Y4Rh2Au (R-3m, #166) was studied in DFT-PBEsol, where its volume equals 22.7 Å³/atom.
Within r2SCAN+SOC, Ti_Sc (site 3 of 3) in Sc5Pt4Sn (P4/mmm, #123) (1 in 20) (remark: doubtful: it includes the strain energy of another functional's geometry) is found to have a substitution energy of 1.11 eV.